{"compound": "rhombohedral Ag2LiPCl6", "space_group": "#146", "method": "HSE06+D3", "calculated direct gap Eg,dir [eV]": 4.449}
{"compound": "Na3AsS4", "space_group": "I-42m", "method": "GW (G0W0@PBEsol)", "calculated direct gap Eg,dir [eV]": 4.450}
{"compound": "monoclinic Zr2K2O5", "space_group": "#12", "system": "constrained to the K2Ti2O5 lattice", "method": "PBEsol+U", "calculated direct gap Eg,dir [eV]": 3.967}
{"compound": "Pb4CdS2Te3", "space_group": "Cm", "system": "at 2 GPa", "method": "DFT-PBEsol", "calculated direct gap Eg,dir [eV]": 0.558}
{"compound": "PbSi4O9", "space_group": "C2", "method": "hybrid DFT (HSE06)", "calculated direct gap Eg,dir [eV]": 4.965, "modulus of rigidity (Hill average) [GPa]": 80.21, "Hill Young's modulus EH [GPa]": 203.3, "Poisson's ratio (Voigt–Reuss–Hill average)": 0.267, "polycrystalline P-wave velocity [km/s]": 7.148, "polycrystalline shear wave velocity [km/s]": 4.030}
{"compound": "trirutile Ta2ZnO6", "method": "hybrid DFT (HSE06)", "calculated direct gap Eg,dir [eV]": 4.429, "median optical transition energy [eV]": 8.647, "lab value": "Ta2ZnO6 (Pbcn): band gap 4.36 eV"}
{"compound": "InSe", "system": "free-standing 2D crystal", "method": "HSE06@PBE", "calculated direct gap Eg,dir [eV]": 2.266}
{"compound": "BaGaCuS3", "space_group": "Cmcm", "method": "hybrid DFT (HSE06)", "calculated direct gap Eg,dir [eV]": 0.762}